Computed values

r2SCAN run on interstitial N at the Σ5 (310)[001] symmetric tilt grain boundary in θ-CuAl2, energetically preferred site, 0.91 nm² of boundary area per solute atom finished: closest N-Al separation at the solute atom = 1.88 Å, Voronoi volume of the N solute = 10.3 Å³
r2SCAN run on interstitial N at the Σ9 symmetric tilt grain boundary (221)[1-10] in NiAl (CsCl prototype), energetically preferred site, 0.74 nm² of boundary area per solute atom finished: closest N-Al separation at the solute atom = 1.93 Å, closest N-Ni separation at the solute atom = 1.94 Å, q_Bader of the N solute = -2.48 e, Voronoi volume of the N solute = 8.4 Å³
r2SCAN run on N in an interstitial site of the Σ3 (112)[1-10] symmetrical tilt boundary in CsCl-structured IrAl, energetically preferred site, 0.88 nm² of boundary area per solute atom finished: closest N-Al separation at the solute atom = 1.90 Å, closest N-Ir separation at the solute atom = 2.05 Å, q_Bader of the N solute = -1.99 e, Voronoi volume of the N solute = 8.7 Å³
r2SCAN run on interstitial N at the Σ9 symmetric tilt grain boundary (221)[1-10] in RuAl (CsCl prototype), energetically preferred site, 0.80 nm² of boundary area per solute atom finished: closest N-Al separation at the solute atom = 1.92 Å, closest N-Ru separation at the solute atom = 2.00 Å, q_Bader of the N solute = -1.61 e, Voronoi volume of the N solute = 10.0 Å³
r2SCAN run on interstitial N at the coincidence interface of Al3Sc(111) with N-terminated WC-type TaN(0001), most stable site, one solute atom per 0.87 nm², matched at 1:4 surface cells, rotated by 0°, TaN strained by -1.6% and -1.6% (remark: an idealized interface, with no sites tried inside the TaN) finished: closest N-Al separation at the solute atom = 1.79 Å, closest N-Sc separation at the solute atom = 2.04 Å, q_Bader of the N solute = -2.35 e, Voronoi volume of the N solute = 10.2 Å³